With r²SCAN+U, we obtain for Cr2Si5O12 in C2/m a volume of 14.4 Å³ per atom.